We ran PBEsol, quasi-harmonic to first order on tetragonal tungsten manganese aluminum silicide (WMn3Al4Si4) (space group P4/nmm) and found that its αL (directional mean, 300 K, PBEsol) is 8.3 ppm/K, its PBEsol mean coefficient of linear thermal expansion (CLTE) between 300 and 1000 K is 9.4 ppm/K, its thermodynamic Gruneisen parameter γth from PBEsol at T = 300 K is 1.58 and its PBEsol thermal pressure coefficient at 300 K is 4.38 MPa/K.